Formula & System & Theory & Remark & Result \\
\hline
thermal ALD of CoSi2 on Si-terminated CoSi2(111) from Co2(CO)8, then SiH2Cl2 & doses: 10 Pa for 2 s then 100 Pa for 10 s, with 5 s purges & a mean-field microkinetic model on RPBE//rev-vdW-DF2 (worse than guessing on published processes) & this model missed its lab check; growth from the precursor alone may be false; the model has no sink for the precursor's carbon, so any that stays limits growth; some by-products' volatility is assumed; no growth of CoSi2, with solid SiC favoured; that may be false, as this functional puts deposition too far uphill & net growth per cycle of cobalt at a deposition temperature of 100 °C 0.00 atoms/nm²; net growth per cycle of silicon at a deposition temperature of 100 °C 0.00 atoms/nm² \\
thermal ALD of CoSi on Co/Si-terminated CoSi(100) from CoCl2, then Si2Cl6, then H2 & doses: 10 Pa for 2 s then 100 Pa for 10 s then 100 Pa for 10 s, with 5 s purges & a mean-field microkinetic model on r²SCAN+rVV10//rev-vdW-DF2 (worse than guessing on published processes) & this model missed its lab check; growth from the precursor alone may be false; some by-products' volatility is assumed; the slab's lower magnetic state isn't used; self-limited growth & net growth per cycle of cobalt at a deposition temperature of 300 °C 9.0 atoms/nm²; net growth per cycle of silicon at a deposition temperature of 300 °C 9.1 atoms/nm² \\